First-principles data

Within r2SCAN ΔSCF on r2SCAN+rVV10 geometries, a surface Ir atom (bonded to 9 Ir, and to C and Ru of the adsorbate; 0.2 Å above the adsorbate-free surface's top heavy atom; one of 2 alike) beside intact adsorbed RuCp2 on clean Ir(111) (coverage 0.98 per nm²) (remark: its lab check passed, but had no case like this; partly dissociated, with a bond stretched by over 18%; at best metastable, as a reacted form is lower) is found to have an Ir 4f7/2 BE (vs. E$_{F}$, one-point calibration to experiment) of 60.49 eV, an Ir 4f7/2 binding energy shift relative to the substrate peak of -0.31 eV, an initial-state contribution to the substrate-referenced iridium 4f7/2 binding-energy shift of -0.44 eV and a relaxation contribution to the Ir 4f7/2 chemical shift with respect to the substrate peak of 0.13 eV.